With PET-MAD-S 1.6 (machine-learned potential), we obtain for Ta2AlC MAX phase (space group P63/mmc) (-3% biaxial strain in the (11-20) plane) an atomic volume of 13.7 Å³ per atom. With DFT-r2SCAN, we obtain for AuCu4In2Sn (space group Pmm2) an atomic volume of 18.1 Å³ per atom.